First-principles data

Calculations on BPt<sub>2</sub> (P6<sub>3</sub>/mmc) with HSE yield an average DOS within approximately ±0.4 eV of the Fermi level of 0.426 states/eV per atom.